Within r²SCAN, Si replacing Ni at a (011) twin boundary in NiSi (MnP-type) (segregant areal density 1.51 nm^-2) is found to have a minimum Si-Si distance of 2.43 Å, a nearest-neighbour Si–Ni spacing (minimum) of 2.48 Å, a Bader charge q_B of the Si impurity of 0.11 e and an additional expansion perpendicular to the boundary plane vs. the clean boundary of 0.14 Å.
the Σ59 (553)[1-10] symmetric tilt grain boundary in diamond-cubic Si was studied in r²SCAN (remark: may depend on the cell's size), where its shortest Si-Si distance equals 2.29 Å.
Within r²SCAN, the (203)[010] symmetric tilt grain boundary in C11b WSi2 (remark: a lower structure may exist) is found to have a minimum Si-Si distance of 2.23 Å, a nearest-neighbour Si–W spacing (minimum) of 2.42 Å and a minimum W-W distance of 3.06 Å.
TiSi2 (space group Fddd) (C54 structure, axes b < a < c, in shear on (001) along [100], other stresses relaxed) was studied in r²SCAN, where its shortest Si–Si bond length at peak stress among bonds present in the unstrained crystal equals 2.44 Å, its longest Si–Si bond length at peak stress (bonds as defined in the unstrained crystal) equals 2.79 Å, its minimum Ti–Si distance at maximum stress among atoms that are neighbors in the unstrained crystal equals 2.6 Å and its maximum Ti–Si bond length at peak stress (bonds as defined in the unstrained crystal) equals 2.74 Å.
CoSi₂ (space group Fm-3m) (fluorite lattice, pulled along [221], free to deform laterally and in shear) was studied in r²SCAN, where its shortest Si–Si bond length at peak stress among bonds present in the unstrained crystal equals 2.5 Å, its longest Si–Si bond length at peak stress (bonds as defined in the unstrained crystal) equals 2.88 Å, its minimum Co–Si distance at maximum stress among atoms that are neighbors in the unstrained crystal equals 2.31 Å and its maximum Co–Si bond length at peak stress (bonds as defined in the unstrained crystal) equals 2.38 Å.
Within rev-vdW-DF2, D88 Zr₅Si₃ is found to have a minimum Si-Si distance of 3.292 Å, a nearest Si–Zr separation of 2.728 Å and a minimum Zr-Zr distance of 2.777 Å.